Simulation summary

Q: What does optB86b-vdW on r²SCAN geometries give for Sn solute in cubic AuAl₂ [Fm3̄m] (element-rich limits at μ_i = μ_i(pure element) or where a vacancy formation energy reaches zero, other compounds neglected) (remark: the same calculation in r2SCAN missed its lab check)?
A: The equilibrium activation energy of diffusion by Al vacancies, from its most stable site (Au-rich) is 1.64 eV and the equilibrium activation energy of diffusion by Al vacancies, from its most stable site (Al-rich) is 2.42 eV.